Al$_{2}$BaPdPt (space group P4/nmm) by DFT (r2SCAN) -> bulk modulus 84 GPa
CdO$_{12}$Pu$_{3}$Tl$_{4}$ (space group Im$\bar{3}$m) by r²SCAN+U -> other spins edge below the valence band top 0.25 eV, other spins edge above the conduction band bottom 0.83 eV